Simulation summary

Th2N2ClF in R3m | the Bethe-Salpeter equation (on r2SCAN's bands) | S_1 exciton binding energy (BSE) 0.510 eV | exciton singlet–triplet splitting 49.3 meV
ordered Cs0.25Rb0.25Li0.5Cl in P4mm | the Bethe-Salpeter equation (on r2SCAN's bands) | S_1 exciton binding energy (BSE) 1.037 eV | energy of the first bright exciton relative to the lowest singlet exciton 0.000 meV | E(first non-dark singlet) − E(S_1) 0.000 meV | total oscillator strength f_tot of the first bright exciton 4.91 per nm³ | lowest bright exciton oscillator strength for optimally polarised light 7.4 per nm³ | exciton singlet–triplet splitting 220.5 meV
LuSBr in Pmmn | the Bethe-Salpeter equation (on r2SCAN's bands) | S_1 exciton binding energy (BSE) 0.306 eV | E(first non-dark singlet) − E(S_1) 306 meV | exciton singlet–triplet splitting 58.8 meV
(C4H5O2N3)(NH3) in P1 | the Bethe-Salpeter equation (on r2SCAN's bands) | S_1 exciton binding energy (BSE) 1.644 eV | energy of the first bright exciton relative to the lowest singlet exciton 0.000 meV | total oscillator strength f_tot of the first bright exciton 1.00 per nm³ | lowest bright exciton oscillator strength for optimally polarised light 3.0 per nm³ | ΔE_ST 1547.3 meV
LiNO3 in R-3c, gap: G0W0 | the Bethe-Salpeter equation (on r2SCAN's bands) | S_1 exciton binding energy (BSE) 4.058 eV | energy of the first bright exciton relative to the lowest singlet exciton 1684 meV | E(first non-dark singlet) − E(S_1) 1684 meV | total oscillator strength f_tot of the first bright exciton 0.23 per nm³ | lowest bright exciton oscillator strength for optimally polarised light 0.4 per nm³ | exciton singlet–triplet splitting 435.4 meV
beta-KBH4, gap: G0W0 | the Bethe-Salpeter equation (on r2SCAN's bands) | S_1 exciton binding energy (BSE) 1.485 eV | energy of the first bright exciton relative to the lowest singlet exciton 104 meV | E(first non-dark singlet) − E(S_1) 104 meV | total oscillator strength f_tot of the first bright exciton 2.68 per nm³ | lowest bright exciton oscillator strength for optimally polarised light 4.0 per nm³ | exciton singlet–triplet splitting 461.1 meV
LiNH2 in I-4 | the Bethe-Salpeter equation (on r2SCAN's bands) | S_1 exciton binding energy (BSE) 1.180 eV | energy of the first bright exciton relative to the lowest singlet exciton 0.000 meV | E(first non-dark singlet) − E(S_1) 0.000 meV | total oscillator strength f_tot of the first bright exciton 1.64 per nm³ | lowest bright exciton oscillator strength for optimally polarised light 2.5 per nm³ | exciton singlet–triplet splitting 296.2 meV
YScCCl2 in R3m | the Bethe-Salpeter equation (on r2SCAN's bands) | S_1 exciton binding energy (BSE) 0.316 eV | energy of the first bright exciton relative to the lowest singlet exciton 11 meV | E(first non-dark singlet) − E(S_1) 11 meV | total oscillator strength f_tot of the first bright exciton 2.67 per nm³ | lowest bright exciton oscillator strength for optimally polarised light 4.0 per nm³ | exciton singlet–triplet splitting 36.5 meV
SbOCl in C2/m | the Bethe-Salpeter equation (on r2SCAN's bands) | S_1 exciton binding energy (BSE) 0.316 eV | energy of the first bright exciton relative to the lowest singlet exciton 0.000 meV
NH4F in P63mc | the Bethe-Salpeter equation (on r2SCAN's bands) | S_1 exciton binding energy (BSE) 2.111 eV | energy of the first bright exciton relative to the lowest singlet exciton 116 meV | total oscillator strength f_tot of the first bright exciton 1.99 per nm³ | exciton singlet–triplet splitting 196.8 meV
Rb2O2·2H2O in Immm | the Bethe-Salpeter equation (on r2SCAN's bands) | S_1 exciton binding energy (BSE) 2.704 eV | energy of the first bright exciton relative to the lowest singlet exciton 391 meV | total oscillator strength f_tot of the first bright exciton 0.43 per nm³ | lowest bright exciton oscillator strength for optimally polarised light 1.3 per nm³ | ΔE_ST 1071.9 meV
PbBaBr2F2 in P4mm | the Bethe-Salpeter equation (on r2SCAN's bands) | S_1 exciton binding energy (BSE) 0.387 eV | energy of the first bright exciton relative to the lowest singlet exciton 0.000 meV | total oscillator strength f_tot of the first bright exciton 0.73 per nm³ | lowest bright exciton oscillator strength for optimally polarised light 2.2 per nm³ | exciton singlet–triplet splitting 126.0 meV
SnTlBrF2 in Amm2 | the Bethe-Salpeter equation (on r2SCAN's bands) | S_1 exciton binding energy (BSE) 0.265 eV | energy of the first bright exciton relative to the lowest singlet exciton 0.000 meV
rock-salt SrS in Fm-3m | the Bethe-Salpeter equation (on r2SCAN's bands) | S_1 exciton binding energy (BSE) 0.334 eV | energy of the first bright exciton relative to the lowest singlet exciton 26 meV | total oscillator strength f_tot of the first bright exciton 4.08 per nm³ | lowest bright exciton oscillator strength for optimally polarised light 4.1 per nm³ | exciton singlet–triplet splitting 67.4 meV
UO3 in Pm-3m | the Bethe-Salpeter equation (on r2SCAN's bands) | S_1 exciton binding energy (BSE) 0.363 eV | exciton singlet–triplet splitting 156.7 meV
Zn2MgCl6 in I212121 | the Bethe-Salpeter equation (on r2SCAN's bands) | S_1 exciton binding energy (BSE) 0.967 eV | energy of the first bright exciton relative to the lowest singlet exciton 0.000 meV | E(first non-dark singlet) − E(S_1) 0.000 meV | total oscillator strength f_tot of the first bright exciton 1.77 per nm³ | lowest bright exciton oscillator strength for optimally polarised light 5.3 per nm³ | exciton singlet–triplet splitting 265.6 meV
PdNa32O15 in Im-3m, gap: G0W0 | the Bethe-Salpeter equation (on r2SCAN's bands) | S_1 exciton binding energy (BSE) 0.890 eV | total oscillator strength f_tot of the first bright exciton 1.06 per nm³ | lowest bright exciton oscillator strength for optimally polarised light 1.1 per nm³ | exciton singlet–triplet splitting 660.1 meV
Ca2NH in R-3m, gap: G0W0 | the Bethe-Salpeter equation (on r2SCAN's bands) | S_1 exciton binding energy (BSE) 0.429 eV | exciton singlet–triplet splitting 38.7 meV
C4H2N2S2 in P-1 | the Bethe-Salpeter equation (on r2SCAN's bands) | S_1 exciton binding energy (BSE) 1.406 eV | ΔE_ST 1404.6 meV
ZnHg2F4 in C2/c | the Bethe-Salpeter equation (on r2SCAN's bands) | S_1 exciton binding energy (BSE) 0.680 eV | E(first non-dark singlet) − E(S_1) 150 meV | exciton singlet–triplet splitting 457.7 meV
NbSrO2N in I4cm | the Bethe-Salpeter equation (on r2SCAN's bands) | S_1 exciton binding energy (BSE) 0.200 eV
BiAgRb2Cl6 in Fm-3m | the Bethe-Salpeter equation (on r2SCAN's bands) | S_1 exciton binding energy (BSE) 0.638 eV | energy of the first bright exciton relative to the lowest singlet exciton 117 meV | total oscillator strength f_tot of the first bright exciton 4.44 per nm³ | lowest bright exciton oscillator strength for optimally polarised light 4.4 per nm³ | exciton singlet–triplet splitting 121.7 meV
Cu2Ca3S2F4 in I4/mmm | the Bethe-Salpeter equation (on r2SCAN's bands) | S_1 exciton binding energy (BSE) 0.426 eV | energy of the first bright exciton relative to the lowest singlet exciton 0.000 meV | total oscillator strength f_tot of the first bright exciton 0.65 per nm³ | exciton singlet–triplet splitting 41.2 meV
LiWSbO6 in Pbcn | the Bethe-Salpeter equation (on r2SCAN's bands) | S_1 exciton binding energy (BSE) 0.340 eV | energy of the first bright exciton relative to the lowest singlet exciton 137 meV | E(first non-dark singlet) − E(S_1) 32 meV | exciton singlet–triplet splitting 27.9 meV